Computed values

We ran rev-vdW-DF2 on CH2CH2CCCHCHC* + O* → CHCH2CCCHCHC* + OH* on Ir(211) (remark: not checked against measurements) and found that its reaction energy E_rxn, non-interacting separate adsorbates is 0.01 eV.
When the reaction SiH4* → SiH3* + H* on Mo(110) precovered with 10.7 Si per nm² (1.12 nm² cell) is calculated with optB88-vdW//rev-vdW-DF2 (remark: not checked against measurements), the reaction energy E_rxn, non-interacting separate adsorbates is -0.93 eV.